HSE06@PBE run on gallium aluminum antimonide Ga7AlSb8 (Pmm2), (001) plane strained biaxially by -1.6% finished: calculated smallest direct gap = 0.903 eV
DFT-LDA run on NbWS2Se2 (P3m1) (remark: doubtful: it includes the strain energy of another functional's geometry) finished: energy of formation = -0.9 eV/atom
r²SCAN+rVV10 run on CoNi2 (P-3m1), +2.25% shear strain between [1-100] and [0001] finished: calculated band gap = 0.0 eV
GGA-PBE run on Al3BN4 (P3m1), at 6 GPa finished: volume = 9 Å³/atom
r²SCAN run on tungsten molybdenum oxide WMoO4 (Cmmm), +1.5% strain along the [010] axis, no transverse cell relaxation finished: density of states at the Fermi level = 0.281 states/eV per atom, energy relative to the unstrained cell = 5.230 meV/atom, uniaxial stress, positive in tension = 10.01 GPa
rev-vdW-DF2 run on CdGe2I6 (P-3m1), [11-20]–[1-100] shear strain: +1.5% finished: mean distance to the nearest neighbour = 3.010 Å, shortest distance from Cd to its first shell of neighbours = 2.998 Å, longest distance from Cd to its first shell of neighbours = 3.018 Å
AM05 run on WZ InP finished: elastic constant C33 = 126.4 GPa, elastic constant C44 = 26.90 GPa, Poisson's ratio (Hill average) = 0.284, Vickers hardness (empirical estimate) = 4.858 GPa, longitudinal speed of sound in a polycrystal = 4.782 km/s, transverse speed of sound in a polycrystal = 2.626 km/s; vs experimental value: InP (F-43m): transverse speed of sound 3.1 km/s; InP (zincblende, F-43m): Poisson's ratio 0.369 (300 K, stress and strain within {111} plane; derived from measured elastic constants, ultrasonic wave velocity), hardness 520 kgf/mm², longitudinal speed of sound 5.13 km/s (300 K)
vdW-DF-cx run on α-CsPbI3 (Pm-3m) finished: hole mass (harmonic mean over directions) = 0.121 m_e